First-principles data

wurtzite GaN, defect pair of manganese on the gallium site and scandium on the gallium site, charge 0, spin 2, about Cs symmetry, nucleus: Sc with 4 N at 2.05 to 2.09 Å, part of the defect, 3.17 Å from the atom with the most spin / PBEsol on HSE06 geometries (remark: transition-metal guests' couplings missed their lab check) / isotropic ⁴⁵Sc hyperfine coupling constant A_iso 1.25 MHz / (A∥ − a_iso)/2 for the ⁴⁵Sc nucleus 0.51 MHz